DFT results

Formula  Symmetry  Case  Functional  Remark  Strain normal to the (10-10) plane [%]
Au1 Pd1  R3̄m  -1.5% (101̄0) biaxial strain  PBEsol  -  1.875
C5 Mo1 Ta4  R3̄m  +0.75% (101̄0) biaxial strain  PBEsol  -  -0.523
Mo1 N4 Ti2 Zr1  R3m  +3.6% (101̄0) biaxial strain  PBEsol  -  -3.018
F12 Li1 Na1 Sb2  R3̄m  -0.8% (101̄0) biaxial strain  PBE  -  0.930
MnS  R-3m  +3% biaxial strain in the (10-10) plane  PBEsol  -  -2.189
Cd1 Mg1 O5 Zn3  R3m  -3% (101̄0) biaxial strain  PBE  -  3.328
Mg4ZnO5  R-3m  -1.5% biaxial strain in the (10-10) plane  PBE  -  0.826
Cl6 Cs2 Li1 Sc1  R3̄m  +2.4% (101̄0) biaxial strain  PBEsol  -  -1.464
Al3 As4 Ga5 P4  R3m  +1% (101̄0) biaxial strain  PBEsol  -  -0.610
Cu3TaTe3Se  R3m  +2.4% biaxial strain in the (10-10) plane  PBEsol  doubtful  -1.296
Co2 Cu1 Ni1  R3m  +1.6% (101̄0) biaxial strain  PBEsol  -  -1.172